Calculations on the a-La0.8Zr0.2O1.6/Si3Ge insulator-semiconductor interface with DFT (r2SCAN) (remark: a learned potential made the glass; this method failed its lab check) yield a mass density of the insulator of 6.028 g/cc and a high-frequency dielectric constant of the insulator of 4.279.